We ran DFT-r2SCAN on the Cu-Sn compound Cu₆Sn₅ (No. 15) (η′-phase structure, axes b < c < a, β = 98°, in shear on (110) along [-110], other stresses relaxed) and found that its relative volume change at 1.4% shear strain is 0.0 %, its relative volume change at 3.5% shear strain is 0.1 %, its relative volume change at 7% shear strain is 0.3 %, its relative volume change at 10.5% shear strain is 0.5 %, its relative volume change at 14% shear strain is 1.0 % and its relative volume change at 17.5% shear strain is 1.6 %.
When the zirconium oxide ZrO₂ (No. 137) (tetragonal polymorph, stretched along [110] under uniaxial stress) is calculated with DFT-r2SCAN (remark: past the first instability in r2SCAN), the ΔV/V_0 at 20% tensile strain is 16.6 %, the ΔV/V_0 at 22.5% tensile strain is 19.1 %, the ΔV/V_0 at 25% tensile strain is 22.0 %, the ΔV/V_0 at 27.5% tensile strain is 24.8 %, the ΔV/V_0 at 30% tensile strain is 28.0 % and the ΔV/V_0 at 32.5% tensile strain is 31.2 %.
When Ge3N4 (P63/m) (β-Si3N4-type structure, in shear on (0001) along [-12-10], other stresses relaxed) is calculated with DFT-r2SCAN, the relative volume change at 21% shear strain is -1.9 %, the relative volume change at 24.5% shear strain is -2.8 % and the relative volume change at 24.9% shear strain is -3.0 %.
When the zirconium nitride ZrN (No. 225) ((110)[1-10] shear loading, all other σ_ij = 0) is calculated with DFT-r2SCAN (remark: past the first instability in r2SCAN), the relative volume change at 14% shear strain is 3.0 %, the relative volume change at 17.5% shear strain is 4.6 %, the relative volume change at 18.8% shear strain is 5.3 %, the relative volume change at 21% shear strain is 6.5 % and the relative volume change at 24.5% shear strain is 8.4 %.
We ran DFT-r2SCAN on the beryllium selenide BeSe (No. 216) ((111)[1-10] shear loading, all other σ_ij = 0) and found that its relative volume change at 1.4% shear strain is 0.0 %, its relative volume change at 3.5% shear strain is 0.0 %, its relative volume change at 7% shear strain is 0.0 %, its relative volume change at 10.5% shear strain is 0.0 %, its relative volume change at 14% shear strain is -0.1 % and its relative volume change at 17.5% shear strain is -0.2 %.
We ran DFT-r2SCAN on ordered Mn-for-In substitution (1 per 8 In sites) in indium phosphide InP (No. 216) (charge-neutral In₇MnP₈ cell with F-43m symmetry, under [111] uniaxial tensile stress, remaining stresses zero) and found that its ΔV/V_0 at 15% tensile strain is 9.0 %, its ΔV/V_0 at 17.5% tensile strain is 11.2 %, its ΔV/V_0 at 20% tensile strain is 13.7 % and its ΔV/V_0 at 22.5% tensile strain is 16.8 %.
When the Cu-Be compound CuBe (No. 221) (under [111] uniaxial tensile stress) is calculated with DFT-r2SCAN, the ΔV/V_0 at 1% tensile strain is 0.7 %, the ΔV/V_0 at 2.5% tensile strain is 1.7 %, the ΔV/V_0 at 5% tensile strain is 3.3 %, the ΔV/V_0 at 7.5% tensile strain is 4.9 % and the ΔV/V_0 at 10% tensile strain is 6.3 %.
When the barium titanium oxide BaTiO₃ (No. 99) (tetragonal perovskite, pulled along [111] with every other stress component zero) is calculated with DFT-r2SCAN (remark: in r2SCAN the structure is unstable, or nearly so, even before it's strained), the ΔV/V_0 at 8.1% tensile strain is 7.0 %.
When the Ni-Al compound Ni₃Al (No. 221) (L1₂, sheared along [11-2] on (111), normal and other shear stresses relaxed) is calculated with DFT-PBEsol (remark: past the first instability in PBEsol), the relative volume change at 14% shear strain is 0.1 %, the relative volume change at 17.5% shear strain is 0.2 %, the relative volume change at 21% shear strain is 0.3 % and the relative volume change at 24.5% shear strain is 0.4 %.
When the molybdenum silicide Mo₃Si (No. 223) (structure type Cr₃Si, tensile axis ∥ [111], other σ_ij = 0) is calculated with DFT-r2SCAN, the ΔV/V_0 at 15% tensile strain is 6.3 %, the ΔV/V_0 at 17.5% tensile strain is 7.3 %, the ΔV/V_0 at 20% tensile strain is 8.1 %, the ΔV/V_0 at 22.5% tensile strain is 8.8 % and the ΔV/V_0 at 25% tensile strain is 9.3 %.
We ran DFT-r2SCAN on ordered Ag-for-Mo substitution (1 per 16 Mo sites) in Mo (No. 229) (Mo₁₅Ag (Pm-3m), neutral cell, [100] uniaxial tension with lateral and shear stresses relaxed) and found that its ΔV/V_0 at 12.5% tensile strain is 4.2 %, its ΔV/V_0 at 13.8% tensile strain is 4.2 % and its ΔV/V_0 at 15% tensile strain is 4.3 %.
When Ru (No. 194) ((11-22)[-1-123] shear loading, all other σ_ij = 0) is calculated with DFT-r2SCAN, the relative volume change at 1.4% shear strain is 0.0 %, the relative volume change at 3.5% shear strain is 0.0 % and the relative volume change at 7% shear strain is 0.2 %.
We ran DFT-r2SCAN on ordered Sb-for-As substitution (1 per 8 As sites) in gallium arsenide GaAs (No. 216) (charge-neutral Ga₈As₇Sb cell with F-43m symmetry, under [111] uniaxial tensile stress, remaining stresses zero) and found that its ΔV/V_0 at 15% tensile strain is 11.9 %, its ΔV/V_0 at 16.2% tensile strain is 13.1 % and its ΔV/V_0 at 17.5% tensile strain is 14.3 %.
We ran DFT-r2SCAN on the aluminum arsenide AlAs (No. 216) (uniaxial deformation normal to the (111) planes, Poisson effect suppressed) and found that its ΔV/V_0 at 1.2% tensile strain is 1.2 %, its ΔV/V_0 at 3% tensile strain is 3.0 %, its ΔV/V_0 at 6% tensile strain is 6.0 %, its ΔV/V_0 at 9% tensile strain is 9.0 %, its ΔV/V_0 at 12% tensile strain is 12.0 % and its ΔV/V_0 at 15% tensile strain is 15.0 %.
When the hafnium carbide HfC (No. 225) (under [111] uniaxial tensile stress) is calculated with DFT-r2SCAN (remark: past the first instability in r2SCAN), the ΔV/V_0 at 32.5% tensile strain is 22.2 %, the ΔV/V_0 at 35% tensile strain is 23.6 %, the ΔV/V_0 at 37.5% tensile strain is 25.0 % and the ΔV/V_0 at 40% tensile strain is 26.0 %.
We ran DFT-r2SCAN on SiO2 (P41212) (α-cristobalite structure, in tension along [110], other stresses relaxed) (remark: past the first instability in r2SCAN) and found that its ΔV/V_0 at 14.7% tensile strain is 20.6 %.
When the cobalt silicide CoSi₂ (No. 225) (CaF2-type, under pure shear stress on (110) along [1-10]) is calculated with DFT-r2SCAN, the relative volume change at 1.4% shear strain is 0.0 %, the relative volume change at 3.5% shear strain is 0.0 %, the relative volume change at 7% shear strain is 0.1 %, the relative volume change at 10.5% shear strain is 0.3 %, the relative volume change at 14% shear strain is 0.6 % and the relative volume change at 17.5% shear strain is 0.9 %.
When the rhodium silicide RhSi (No. 198) (B20 structure, [100] uniaxial tensile loading, lateral stresses relaxed to zero) is calculated with DFT-r2SCAN, the ΔV/V_0 at 6.2% tensile strain is 2.4 % and the ΔV/V_0 at 7.5% tensile strain is 3.1 %.
We ran DFT-r2SCAN on ordered Fe-for-Ti substitution (1 per 8 Ti sites) in titanium nitride TiN (No. 225) (neutral Ti7FeN8 cell of symmetry Fm-3m, in tension along [100], other stresses relaxed) and found that its ΔV/V_0 at 1% tensile strain is 0.6 %, its ΔV/V_0 at 2.5% tensile strain is 1.5 %, its ΔV/V_0 at 5% tensile strain is 3.1 %, its ΔV/V_0 at 7.5% tensile strain is 4.8 %, its ΔV/V_0 at 10% tensile strain is 6.5 % and its ΔV/V_0 at 12.5% tensile strain is 8.2 %.
When an ordered alloy with Ga on 1 of 16 Ge sites in Ge (Fd-3m) (neutral Ge15Ga cell of symmetry R3m, in tension along [111], other stresses relaxed) is calculated with DFT-r2SCAN, the ΔV/V_0 at 1% tensile strain is 0.5 %, the ΔV/V_0 at 2.5% tensile strain is 1.4 %, the ΔV/V_0 at 5% tensile strain is 3.1 %, the ΔV/V_0 at 7.5% tensile strain is 5.0 %, the ΔV/V_0 at 10% tensile strain is 7.0 % and the ΔV/V_0 at 12.5% tensile strain is 9.1 %.
We ran DFT-r2SCAN on Rh (No. 225) (pulled along [111] under a steady isostatic pressure of 4 GPa, otherwise free to deform, stress and strain zeroed after pressurization) (remark: run without spin, though a magnetic state lies lower at the highest stress; past the first instability in r2SCAN) and found that its ΔV/V_0 at 10% tensile strain is 6.4 %, its ΔV/V_0 at 12.5% tensile strain is 8.1 %, its ΔV/V_0 at 15% tensile strain is 9.7 %, its ΔV/V_0 at 17.5% tensile strain is 11.5 %, its ΔV/V_0 at 20% tensile strain is 13.2 % and its ΔV/V_0 at 22.5% tensile strain is 15.0 %.
We ran DFT-r2SCAN on the zinc selenide ZnSe (No. 216) (under [111] uniaxial tensile stress) and found that its ΔV/V_0 at 1% tensile strain is 0.5 %, its ΔV/V_0 at 2.5% tensile strain is 1.4 %, its ΔV/V_0 at 5% tensile strain is 2.8 %, its ΔV/V_0 at 7.5% tensile strain is 4.3 %, its ΔV/V_0 at 10% tensile strain is 6.1 % and its ΔV/V_0 at 12.5% tensile strain is 8.1 %.
We ran DFT-PBEsol on Co (P63/mmc) (in tension along [2-1-10], other stresses relaxed) and found that its ΔV/V_0 at 1% tensile strain is 0.4 %, its ΔV/V_0 at 2.5% tensile strain is 1.0 %, its ΔV/V_0 at 5% tensile strain is 1.9 %, its ΔV/V_0 at 6.2% tensile strain is 2.3 %, its ΔV/V_0 at 7.5% tensile strain is 2.5 % and its ΔV/V_0 at 8.1% tensile strain is 2.7 %.
When the zirconium sulfide ZrS₂ (No. 164) (1T polytype, shear on the (0001) plane along [-1100], all other stress components relaxed) is calculated with r2SCAN+rVV10 (remark: the indices depend on the axes' setting, which may be turned 180° about c from the usual one), the relative volume change at 17.5% shear strain is 5.3 %.
When Al3Sc (Pm-3m) (L12 structure, in compression along [100], other stresses relaxed) is calculated with DFT-r2SCAN, the relative volume change at 0.8% compressive strain is -0.5 %, the relative volume change at 2% compressive strain is -1.3 %, the relative volume change at 4% compressive strain is -2.5 %, the relative volume change at 6% compressive strain is -3.5 %, the relative volume change at 8% compressive strain is -4.3 % and the relative volume change at 10% compressive strain is -4.9 %.
When CaO (Fm-3m) (in tension along [110], other stresses relaxed) is calculated with DFT-r2SCAN (remark: past the first instability in r2SCAN), the ΔV/V_0 at 17.5% tensile strain is 11.1 %, the ΔV/V_0 at 20% tensile strain is 13.0 %, the ΔV/V_0 at 22.5% tensile strain is 15.0 %, the ΔV/V_0 at 25% tensile strain is 17.2 %, the ΔV/V_0 at 27.5% tensile strain is 19.3 % and the ΔV/V_0 at 30% tensile strain is 21.6 %.
We ran DFT-r2SCAN on the indium oxide In₂O₃ (No. 206) (bixbyite, sheared along [100] on (011) planes, other stresses held at zero) and found that its relative volume change at 1.4% shear strain is 0.0 %, its relative volume change at 3.5% shear strain is 0.0 %, its relative volume change at 7% shear strain is 0.1 %, its relative volume change at 10.5% shear strain is 0.2 %, its relative volume change at 14% shear strain is 0.3 % and its relative volume change at 17.5% shear strain is 0.6 %.
We ran DFT-r2SCAN on the lithium fluoride LiF (No. 225) (under [100] uniaxial tensile stress) and found that its ΔV/V_0 at 1% tensile strain is 0.5 %, its ΔV/V_0 at 2.5% tensile strain is 1.2 %, its ΔV/V_0 at 5% tensile strain is 2.6 % and its ΔV/V_0 at 7.5% tensile strain is 4.0 %.
When RuSi (Pm-3m) (under a constant hydrostatic pressure of 8 GPa, in shear on (110) along [001], other stresses relaxed, stress and strain counted from the hydrostatic state) is calculated with DFT-r2SCAN (remark: past the first instability in r2SCAN), the relative volume change at 14% shear strain is 1.5 %, the relative volume change at 17.5% shear strain is 2.3 %, the relative volume change at 21% shear strain is 3.1 %, the relative volume change at 24.5% shear strain is 4.0 %, the relative volume change at 28% shear strain is 5.0 % and the relative volume change at 31.5% shear strain is 6.0 %.
We ran DFT-r2SCAN on the cadmium telluride CdTe (No. 216) ((110)[1-10] shear loading, all other σ_ij = 0) and found that its relative volume change at 1.4% shear strain is 0.0 %, its relative volume change at 3.5% shear strain is 0.0 %, its relative volume change at 7% shear strain is -0.1 %, its relative volume change at 10.5% shear strain is -0.3 %, its relative volume change at 14% shear strain is -0.6 % and its relative volume change at 17.5% shear strain is -1.0 %.
We ran DFT-r2SCAN on the magnesium aluminum oxide MgAl₂O₄ (No. 227) (spinel, uniaxial-stress tension along [111]) and found that its ΔV/V_0 at 1% tensile strain is 0.6 %, its ΔV/V_0 at 2.5% tensile strain is 1.6 %, its ΔV/V_0 at 5% tensile strain is 3.2 %, its ΔV/V_0 at 7.5% tensile strain is 5.0 %, its ΔV/V_0 at 10% tensile strain is 6.9 % and its ΔV/V_0 at 12.5% tensile strain is 8.9 %.
When InAs (F-43m) (in tension along [211], other stresses relaxed) is calculated with DFT-r2SCAN, the ΔV/V_0 at 1% tensile strain is 0.4 %, the ΔV/V_0 at 2.5% tensile strain is 1.1 %, the ΔV/V_0 at 5% tensile strain is 2.3 %, the ΔV/V_0 at 7.5% tensile strain is 3.5 %, the ΔV/V_0 at 10% tensile strain is 4.7 % and the ΔV/V_0 at 12.5% tensile strain is 6.0 %.